Crystal; Symmetry; System; Functional; Remark; net spin moment [μB per atom]
CoH6LaSr; No. 216; (110) surface, 10.3 Å film; rMS-RPBEl; -; 0.2
Al3ReU2; No. 194; -; GGA-PBEsol; -; 0.6
FeNiTe; No. 164; sheet, 1 layer; rVV10; doubtful: differences from other cells or methods may come from unequal k-meshes, smearings or other settings; 0.8
TlAgMnSnBr6; R3; -; DFT-LDA; -; 0.5